[PBE+D3(BJ)] Janus SnSSe in P3m1, #156, +1.2% [11-20] uniaxial strain: mean ε_trans = -0.382 %
[DFT (r2SCAN)] BaMnSb2 in I4/mmm, #139, +0.75% [110] uniaxial strain: mean ε_trans = -0.198 %
[DFT (PBE)] tetragonal bilayer strontium ruthenate, -0.75% [110] uniaxial strain: mean ε_trans = 0.230 %
[DFT (PBEsol)] Bi2AlFeO6 in R3, #146, -3% [0001] uniaxial strain (remark: not the ground state): mean ε_trans = 0.497 %